Simulation summary

| Formula | Case | Theory | Remark | E_t − E_v (0/-1), a-Si3N4 [eV] |
|---|---|---|---|---|
| a Si dangling bond (backed by two N and one O) with Al in place of the Si near the interface of SiO2 on Si3N4 | 0.7 Å into the amorphous Si3N4 from interface 2 | TASK | one site in one model; includes a wider rearrangement of the stack; the same calculation in HSE06 missed its lab check | 3.48 |